tetragonal BaCaMnO4 (I4mm, #107), cell parameters taken from BaSrMnO4 | PBEsol+DMFT | largest lasting moment of a d shell in the paramagnet 2.948 μB | largest instantaneous moment of a d shell 3.155 μB
orthorhombic PdAu2 (Cmmm, #65) | PBEsol+DMFT | largest lasting moment of a d shell in the paramagnet 0.015 μB | largest instantaneous moment of a d shell 0.619 μB | mass enhancement of the quasiparticles 1.020
rhombohedral ZnTiO3 (R-3, #148) | PBEsol+DMFT | largest lasting moment of a d shell in the paramagnet 0.022 μB | largest instantaneous moment of a d shell 1.195 μB
trigonal SnPdTe3Se (P3m1, #156), (0001) plane strained biaxially by +1.5% | PBEsol+DMFT | largest lasting moment of a d shell in the paramagnet 0.020 μB | largest instantaneous moment of a d shell 0.862 μB | mass enhancement of the quasiparticles 1.010
tetragonal ZrNi2In5 (I4/mmm, #139) | PBEsol+DMFT | largest lasting moment of a d shell in the paramagnet 0.041 μB | largest instantaneous moment of a d shell 0.931 μB | mass enhancement of the quasiparticles 1.122
monoclinic PdNb2S6 (C2/m, #12), +2% uniaxial strain parallel to [010] | PBEsol+DMFT | largest lasting moment of a d shell in the paramagnet 0.000 μB | largest instantaneous moment of a d shell 1.642 μB | mass enhancement of the quasiparticles 1.053
trigonal MnFe3Al2 (P-3m1, #164) | PBEsol+DMFT | largest lasting moment of a d shell in the paramagnet 2.917 μB | largest instantaneous moment of a d shell 3.235 μB
β-Cr2N (P-31m, #162) | PBEsol+DMFT | largest lasting moment of a d shell in the paramagnet 0.444 μB | largest instantaneous moment of a d shell 2.060 μB | mass enhancement of the quasiparticles 1.529